First-principles data

Compound & Symmetry & Case & Functional & Remark & EA [eV] \\
\hline
ordered PbS0.4Se0.6(001) surface & Immm, No. 71 & film thickness 10.6 Å & HSE & - & 4.14 \\
MgHg2S3(010) surface & Imm2, No. 44 & film thickness 18.4 Å & revTPSS & - & 4.96 \\
Cs2TlAs(010) surface & Amm2, No. 38 & film thickness 8.4 Å & HLE16 & - & 2.24 \\
H2InPO5(001) surface & P-1, No. 2 & film thickness 13.0 Å & r²SCAN & - & 3.58 \\
Rb2Te5(110) surface & C2/m, No. 12 & film thickness 6.7 Å & optB88-vdW & - & 2.78 \\
ordered BaS0.2Se0.8(100) surface & Immm, No. 71 & film thickness 9.2 Å & PBEsol+D3(BJ) & - & 1.99 \\
IrSbS(100) surface & Pca2_1, No. 29 & film thickness 9.0 Å & HISS & - & 4.46 \\
hexalithium uranate(10-11) surface & R-3m, No. 166 & film thickness 5.2 Å & rVV10+SOC & - & 2.59 \\
Ca2MgSe3(100) surface & Immm, No. 71 & film thickness 6.1 Å & GGA-PBEsol & - & 3.67 \\
RhAl3S6(11-20) surface & R-3, No. 148 & film thickness 12.0 Å & mBEEF & - & 5.78 \\
U4O8Br3Cl & - & sheet & r²SCAN & doubtful & 6.40 \\
BaMgS2 & - & (001) film, about 9 Å thick (on the ordered crystal's own axes), with Ca for the outermost Ba & HSE & - & 2.43 \\